Computed values

1. diamond cubic Si (space group Fd-3m), S on Si's site next to interstitial H, charge 0, spin 1/2, about C3v symmetry, nucleus: Si with 1 H at 1.52 Å and 3 Si at 2.33 Å, 4.53 Å from the atom with the most spin: PBEsol on HSE06 geometries (remark: the cell is far too small for this state) net spin within the atom's Voronoi cell 0.007 electrons
2. α-cristobalite SiO2 (101) slab, OCH3 coverage 4.9 nm⁻², etch step (*O)3Si(OCH3) + HF(g) + HF(g) → (*O)3SiF + CH3OH(g) + HF(g) (HF replacing OCH3, with a second HF as the proton's relay), 1.63 nm² surface cell: transition-state theory on HSE06-D3(BJ)//r2SCAN+rVV10 with a ωB97M-V cluster correction (remark: r2SCAN+rVV10 missed its lab check on barriers) log10 of the forward rate constant (s⁻¹) at 25 °C, starting from the adsorbed reactant -5.6, log10 of the forward rate constant (s⁻¹) at 250 °C, starting from the adsorbed reactant 1.3, log10 of the forward rate constant (s⁻¹) at 600 °C, starting from the adsorbed reactant 4.9
3. SiO2 on Si(110), Si dangling bond (backed by three O) with P in place of the Si (charge 0; 4.3 Å into the amorphous SiO2 from the interface; nearest its centre are P at 0.0 Å, O at 1.6 Å and O at 1.6 Å) in a stack: PBEsol on HSE06 geometries (remark: atoms' shifts narrowly missed their lab check; one small model of the interface) initial-state O 1s core-level shift (CLS) in binding energy due to the defect for a single atom at 3.7 Å from its centre (lower in value of 2 inequivalent sites there) -0.04 eV, defect-induced O 1s XPS binding energy shift in the initial-state approximation for the one atom of the higher-valued of 2 types located 3.7 Å from the center of the defect 0.02 eV, initial-state O 1s core-level shift (CLS) in binding energy due to the defect for a single atom at 3.8 Å from its centre (lower in value of 2 inequivalent sites there) 0.00 eV, defect-induced O 1s XPS binding energy shift in the initial-state approximation for the one atom of the higher-valued of 2 types located 3.8 Å from the center of the defect 0.09 eV, initial-state contribution to the defect-induced O 1s binding-energy shift of an atom 4.0 Å from the defect's center 0.01 eV, mean defect-induced chemical shift of the oxygen 1s binding energy (initial state, 3 atoms at 4.1 Å from the defect centre) -0.01 eV
4. Ge(111) whose top-layer Ge atoms each carry one F, etch step Cl2(g) → Cl (on a further Ge) + Cl (on a further Ge), with the surface's Ge-Ge and Ge-Ge parted, and Ge-F formed (the first reaction of Cl2 near the Ge-Ge back bond of (*Ge)GeF3; once the site has reacted with 2 F2), 1.25 nm² surface cell: transition-state theory on r2SCAN+rVV10 (remark: this method missed its lab check on barriers; an adsorbed atom starts beneath the surface; another bond may react more easily) log10 of the rate of passing over the activation barrier in s⁻¹ per available site, gas reactant at 1 Torr, 25 °C -8.9, log10 of the rate of passing over the activation barrier in s⁻¹ per available site, gas reactant at 1 Torr, 250 °C -4.0, log10 of the rate of passing over the activation barrier in s⁻¹ per available site, gas reactant at 1 Torr, 600 °C -1.3, base-10 logarithm of the forward rate constant in s⁻¹ at 25 °C, with the adsorbed state as the initial state -2.9, base-10 logarithm of the forward rate constant in s⁻¹ at 250 °C, with the adsorbed state as the initial state 3.7, base-10 logarithm of the forward rate constant in s⁻¹ at 600 °C, with the adsorbed state as the initial state 7.2
5. aminated monoclinic HfO2(001), with 3.8 bridging NH2 and 3.8 bridging OH per nm², band of the symmetric Hf-N stretch of NH bonded to two Hf and Mo (mixed with the antisymmetric Hf-O stretch of O bonded to two Hf and Mo; one mode per cell) at the reacting site after the step N-H* + MoO2Cl2 → N-MoO2Cl* + HCl, 1.1 nm² cell: r2SCAN+rVV10 (remark: such values missed their lab check in r2SCAN+rVV10; the product may have lower forms; less sure, as it couples to atoms that were held) wave number (harmonic) 498 1/cm
6. bare Nb(110), ordered monolayer of the phosphonic acid C12H27O3P (R-PO(OH)2 → RPO3H* + ½ H2, R = dodecyl), 3.72 molecules per nm², 2 per cell: r2SCAN+rVV10 on rev-vdW-DF2 geometries (remark: this kind of calculation missed its lab check; such changes were mostly too negative) work function difference (coated minus uncoated) -2.17 eV
7. amorphous oxide with a metal composition of In:Ga:Zn = 3:1:2, O atom (neighbours Ga at 1.89 Å (which has 4 O), Zn at 2.06 Å (6 O), Ga at 2.12 Å (5 O), In at 2.14 Å (5 O)), sample 6, generated by quenching, no defect introduced, smeared by 1 eV, energy axis anchored to the peak position measured for ZnO: LAK with a full core hole on r2SCAN geometries (remark: not checked against measurements; a learned potential made the glass) absolute height of the 1st of 3 peaks in the oxygen K-edge absorption spectrum 1.03 Mb, X-ray absorption cross-section σ at the 2nd of 3 O K-edge peaks 0.89 Mb, σ_abs at the 3rd of 3 O K-edge peaks 0.39 Mb
8. dissociation of adsorbed Co(CH2CHCH2)(CO)3 into adsorbed Co(CH2CHCH)(CO)3 and H on CO-precovered Co/Si-terminated CoSi(100) (3.8 CO/nm²), surface cell area 1.56 nm²: optB88-vdW//rev-vdW-DF2 (remark: this method puts whole depositions too far uphill) reaction energy with each species adsorbed separately -0.13 eV
9. monoclinic ZrO2 (space group No. 14), Ta(Zr)-N(O), charge -1, spin 1/2, on the O site with 4 Zr at a mean 2.21 Å, about C1 symmetry, nucleus: N with 1 Ta at 2.11 Å and 3 Zr at 2.12 to 2.19 Å, part of the defect, 2.11 Å from the atom with the most spin: hybrid DFT (HSE06) a_iso(¹⁴N) -3.93 MHz, nitrogen-14 anisotropic hyperfine parameter (A∥ − a)/2 1.13 MHz, ¹⁴N nuclear quadrupole coupling constant 0.70 MHz, electric field gradient asymmetry parameter 0.60, net spin within the atom's Voronoi cell 0.029 electrons, integrated s spin density inside the atomic PAW sphere -0.002 electrons
10. W2C (space group P-31m), Fe on C's site, the lowest of the inequivalent sites: optB86b-vdW on r2SCAN geometries (remark: not checked against measurements) defect formation energy of dissolved Fe, carbon chemical potential from diamond, Fe from its bulk 3.34 eV
11. Fe on the Hf sublattice at the 180° domain boundary on (010) in polar orthorhombic Hf0.5Zr0.5O2 (Pca2_1, No. 29), wall propagation by O passage through the cation plane, tetragonal mode flipped with zero polar-layer shift (local Pbca stacking), (001)-layered cations, defect charge -1, located at (0, 0, 0) of the nonpolar prototype cell, areal defect density 1/(53 Å²): r2SCAN+rVV10 (remark: not checked against measurements) energy barrier for moving the defect-free domain wall over the same wall area 0.743 eV
12. antipolar orthorhombic (Pbca) ZrO2 doped with 6.25 cat.% Sr, charge-compensated by oxygen vacancies on 3.12% of the O sites, in-plane cell vectors of the polar phase's (001) plane scaled by +2% biaxial strain, own orientation of lowest energy, one special quasi-random Zr30Sr2O62 cell: HSE06 on r2SCAN+rVV10 geometries (remark: not checked against measurements) highest occupied level relative to that of the polar Pca2_1 film, aligned at the anions -0.11 eV, conduction-band offset relative to the polar Pca21 film (anion-aligned) 0.30 eV
13. rearranged amorphous InGaZnO4 with OH, then modified by replacing OH with Br (6.9 per nm²), recoil ejection of InBr from the surface, InBr launched outward along the surface normal with 8.896 eV, all its atoms moving at one velocity, 3 In-O and 2 In-Br surface bonds, In 1.83 Å below the highest atom, 1.16 nm² cell at 0 K, single run: r2SCAN molecular dynamics (remark: a learned potential made the glass) net potential-energy increase ΔE_p after 20.04 fs 1.07 eV, net potential-energy increase ΔE_p after 38.04 fs 2.27 eV, net potential-energy increase ΔE_p after 59.04 fs 3.37 eV, net potential-energy increase ΔE_p after 83.04 fs 4.24 eV, net potential-energy increase ΔE_p after 116.04 fs 5.16 eV, net potential-energy increase ΔE_p after 152.04 fs 5.74 eV
14. wurtzite CdSe, I(Se) center, under the most favourable growth conditions for the dopant, Δμ_I = -1.06 eV and Δμ_Se = -1.45 eV relative to the elemental phases: r2SCAN+rVV10 with HSE06 band edges (remark: not converged with the cell's size; not checked against measurements) defect formation energy ΔH_D,q (q = +1, E_F = E_V) -1.12 eV, formation energy for E_F in the middle of the band gap -0.32 eV
15. Ge impurity at the Sigma 11 (113) symmetric tilt boundary about [1-10] in fcc Ir, 1 solute atom per 0.86 nm²: DFT (r2SCAN) (remark: not checked against measurements) solute energy at the fracture surface, left in place after cleavage, relative to substitutional solution in bulk Ir (negative = segregates) -2.09 eV
16. OH-terminated 4H-SiC(0001) (one OH per surface Si atom), band of the Si-O stretch of OH bonded to Si (the lower in wavenumber of 2 such; 11 modes per cell), cell area 1.0 nm²: rev-vdW-DF2 (remark: not checked against measurements; an idealized termination) infrared intensity I_⊥ (per cell, field perpendicular to the surface plane) 0.0 km/mol
17. Zn5 cluster on freestanding monolayer MoS2 with one in 16 top S atoms missing, best structure from the search, no reaction with the substrate: r2SCAN+rVV10 (remark: this method missed its lab check; each separated part has a vacancy of its own) energy gain per atom on clustering of isolated adatoms (positive if clustering is favorable) -0.13 eV, adatom detachment energy (one atom, final state an isolated adatom) -0.06 eV, fragmentation energy into adsorbed clusters of 3 and 2 atoms -0.37 eV
18. Ir-Al compound IrAl (space group No. 221), La(Ir) center: DFT (r2SCAN) La Bader charge 0.90 e, μ(La) 0 μB, trace of the relaxation volume tensor 21.4 Å³, shortest lanthanum-aluminum distance 2.80 Å, shortest lanthanum-iridium distance 2.99 Å
19. gaseous FeI2, name: iron diiodide: G0W0@ωB97X-D3(BJ)//ωB97X-D3(BJ) (remark: not checked against measurements) IE of occupied level 7, numbered from the top with degenerate levels merged 11.7 eV, IE of occupied level 8, numbered from the top with degenerate levels merged 12.2 eV, IE of occupied level 9, numbered from the top with degenerate levels merged 13.1 eV, IE of occupied level 10, numbered from the top with degenerate levels merged 14.1 eV, IE of occupied level 11, numbered from the top with degenerate levels merged 14.6 eV, IE of occupied level 12, numbered from the top with degenerate levels merged 14.8 eV
20. pre-reactive complex for the oxidative addition reaction NiCl2 + GeH4 → NiH(GeH3)Cl2 in the gas phase, spin multiplicity 3: ωB97M-V//ωB97X-D3(BJ) (remark: not checked against measurements) enthalpy at 298 K with respect to the infinitely separated reactants -26.6 kJ/mol
21. (NH2 + H)/AlN(10-10) (one Al-NH2 bond per top Al, one N-H bond per top N), C atom (in C5H7O2, which has no bond to the surface; bonded to O and 2 C; one of 2 alike) of reacted acetylacetone (enol) (split into C5H7O2 (with no bond to the surface) and H (on N)), at a coverage of 1.08/nm²: PBEsol ΔSCF on r2SCAN+rVV10 geometries (remark: its lab check passed, but had no case like this; other products may be lower) C 1s binding energy (referenced to the vacuum level of the adsorbate-free surface, calibrated to one measured line) 290.69 eV
22. WO2Cl2(a) → WO2Cl(a) + Cl(a) on Si-terminated t-WSi2(112) predosed to a coverage of 12.1 O atoms/nm², surface cell area 1.24 nm²: harmonic transition-state theory on r2SCAN+rVV10//rev-vdW-DF2 (remark: the same calculation in rev-vdW-DF2 missed its lab check on clean surfaces' barriers; the saddle has no imaginary mode on a rigid slab; the surface itself rearranges; the layer rearranges into a higher form than its reference, and a lower one may exist; may include a further rebuilding of the surface; may be too fast, as any rise to the separated fragments isn't counted) log10(reaction probability per collision from the gas) at 300 °C, site blocking by the layer ignored -1.9
23. magnesium oxide (MgO), Co(Mg) center, spin-polarized, total moment 1 μB at charge state +2 and 0 μB at charge state +1: HISS (remark: the spin is unsure; such values missed their lab check) classical (Franck-Condon) emission energy for radiative electron capture at charge +2 6.12 eV, vertical excitation energy from the VBM to the defect level, initial charge state +2 1.69 eV
24. alpha-Al2O3 (space group No. 167), Ag(Al) center, charge +1, spin 1/2, about C1 symmetry, nucleus: Al with 6 O at 1.82 to 1.99 Å, 2.85 Å from the atom with the most spin: hybrid DFT (HSE06) (remark: the isotropic part lacks core polarization) isotropic ²⁷Al HFCC -7.17 MHz, axial part b of the aluminum-27 hyperfine interaction (A∥ = A_iso + 2b) 0.41 MHz